At the DFT-HSE06 level, F on O's site next to Hf on Si's site in alpha-quartz SiO2 (P3221) (net spin 0 μB at charge +1 and 1 μB at charge 0, in a metastable form at charge +1) (remark: it has rearranged away from the named sites; one charge is never the lowest (negative U); such energies were too low in their lab check) shows a vertical photoionization energy (electron release from charge 0) of 6.01 eV and a vertical emission energy if radiative (hole capture at charge 0) of 1.81 eV. According to HISS, a N-for-O substitution neighboring an O vacancy in monoclinic hafnium dioxide (P2$_1$/c, No. 14) (O sites with 4 Hf ligands, mean bond length 2.20 Å, and 4 Hf ligands, mean bond length 2.20 Å, net spin moment 0 μB when the charge is -1 and 1 μB when it is -2, metastable geometry at charge -2) (remark: the pair isn't bound at some charges; such values missed their lab check) has a vertical photoionization energy (electron release from charge -2) of 1.03 eV. According to DD-r2SCAN, a Pd-for-Ti substitution in rutile titania (spin state with total moment 1 μB for defect charge +1 and 0 μB for defect charge 0) (remark: the same atoms are lower as another defect; depends on the cell's size; the host also self-traps holes; such values missed their lab check) has a vertical photoionization energy (hole release from charge +1) of 1.42 eV. At the HISS level, In on a lattice site neighboring Te on a lattice site in diamond cubic silicon (Fd$\bar{3}$m, No. 227) (spin state with total moment 0 μB for defect charge +1 and 1 μB for defect charge 0) (remark: depends on the cell's size; such values missed their lab check) shows a vertical photoionization energy (electron release from charge 0) of 0.11 eV, a vertical emission energy if radiative (hole capture at charge 0) of 1.31 eV and a vertical photoionization energy (hole release from charge +1) of 1.37 eV. According to DFT-HSE06, Bi on Al's site in alpha-Al2O3 (R-3c) (net spin 1 μB at charge -1 and 0 μB at charge -2) (remark: such energies were too low in their lab check) has a vertical photoionization energy (electron release from charge -2) of 2.45 eV and a vertical emission energy if radiative (hole capture at charge -2) of 5.67 eV. According to DFT-r2SCAN, Cl on N's site in wurtzite AlN (P63mc) (net spin 0 μB at charge +2 and 1 μB at charge +1) (remark: such energies were too low in their lab check) has a vertical photoionization energy (electron release from charge +1) of 2.22 eV and a vertical emission energy if radiative (hole capture at charge +1) of 2.68 eV.